With DFT (LDA), we obtain for the point defect V_Sn^0 (site 2 of 2) in Sn3HfO8 (space group Immm, #71) (24-atom supercell) a theoretical maximum gap around the Fermi energy of 1.110 eV and a theoretical energy of the lowest unoccupied state relative to the highest occupied state of 0.029 eV.
With GW (G0W0 from r²SCAN), we obtain for the point defect Ag_As^0 in AgCaAsO4 (space group I-4, #82) (28-atom supercell) (remark: doubtful) a theoretical maximum gap around the Fermi energy of 1.614 eV.
With r²SCAN+rVV10, we obtain for the point defect Al_Si (site 1 of 4) in Ge2Si (space group Pmm2, #25) (1 out of 16) a theoretical maximum gap around the Fermi energy of 0.443 eV and a theoretical energy of the lowest unoccupied state relative to the highest occupied state of 0.000 eV.
Calculations on RbKAlF5 (space group Pmmm) with PBEsol+D3(BJ) yield a theoretical maximum gap around the Fermi energy of 6.457 eV and a theoretical energy of the lowest unoccupied state relative to the highest occupied state of 6.457 eV.